Calculated properties

We ran r²SCAN+rVV10 on Bi$_{4}$CsSe$_{7}$ [C2/m] and found that its mass per unit volume is 6.29 g cm⁻³, its decomposition energy (negative if stable) is 28 meV/atom and its cohesive energy is 3.07 eV atom⁻¹.